First-principles data

DFT (r2SCAN) predicts that AgGe2Te3 (C2/c, #15) (+1% isotropic strain within the (010) plane) has a calculated band gap of 0.0 eV.
DFT (PBEsol) gives brownmillerite-type In2Sr2O5 (under uniaxial strain of -1.5% in the [010] direction) an energy relative to the unstrained cell of 1.441 meV/atom and a uniaxial stress, positive in tension of -1.852 GPa.
rVV10 gives C24H16F4I2N2 (P-1, #2) (under uniaxial strain of -1.2% in the [010] direction) (remark: doubtful: the cells may differ in a second way, such as a distortion that only some of them made, so their differences needn't come from the stated change) a hole mass (harmonic mean over directions) of 4.315 m_e and a uniaxial stress, positive in tension of 0.058 GPa.
r²SCAN+SOC gives Pd2PtCoSi5 (P3m1, #156) (under uniaxial strain of -3% in the [0001] direction) a volume of 15 Å³/atom.
PET-OMat-S (machine-learned potential) gives Sc2Co3In (P63/mmc) (remark: doubtful: it relaxed to a cell whose proportions differ from the given one's by over 8%) a formation energy of -0.3 eV/atom.
PET-MAD-S 1.6 (machine-learned potential) gives K2NiF4-type barium orthostannate ([110], [001] shear strain component = +3%) an energy relative to the unstrained cell of 2.269 meV/atom and a shear stress of 1.493 GPa.
DFT-LDA predicts that C6H8B2O4 (P-1) (-1.2% biaxial strain in the (010) plane) (remark: doubtful) has a hole mass (harmonic mean over directions) of 1.714 m_e.
DFT (r2SCAN) predicts that IrNaF6 (R-3m, #166) has an onset of strong absorption (10 per μm) of 2.941 eV, a reflectance at 589 nm of 10.36 %, a refractive index at 589 nm of 1.949, an extinction coefficient at 589 nm of 0.000, a refractive index at 193 nm of 2.194 and an extinction coefficient at 193 nm of 0.194.